Sr3Sc2O5Br2 (I4/mmm) was studied in r2SCAN, where its ion-clamped dielectric constant (r²SCAN) equals 3.82.
H–Si–O–Si–Br dimers at +1% strain was studied in PBE, where its strain and steric energy equals 0.12 eV per dimer and its ionization energy E_I equals 5.27 eV.